{"formula": "Ta3V3Sb2", "sg": "R32", "xc": "r2SCAN", "plasma frequency [eV]": 1.86, "rms Fermi velocity [×10⁵ m/s]": 2.35, "resistivity times mean free path [×10⁻¹⁶ Ω m²]": 35.4, "lowest plasma frequency [eV]": 1.83, "highest plasma frequency [eV]": 1.93, "resistivity times mean free path along best axis [×10⁻¹⁶ Ω m²]": 32.9}